r²SCAN gives an In atom (bonded to 6 O; 2.78 Å from the defect) at interstitial H (charge +1; as a hydroxyl; nearest metals Zn at 2.3 Å, Ga at 2.4 Å, In at 2.5 Å, In at 2.8 Å and Zn at 3.0 Å) in InGaZnO4 (amorphous, quench rate = 3 K/ps) (remark: not checked against measurements; a learned potential made the glass; includes a lasting rearrangement of the glass; without the cell's charged background, about 0.2 eV higher per unit of positive charge; with the core hole its sign may differ) an initial-state In 1s binding energy relative to the average for indium in the defect-free film of 0.15 eV and an initial-state contribution to the In 1s binding energy shift, referenced to the same atom with no defect present of -0.08 eV.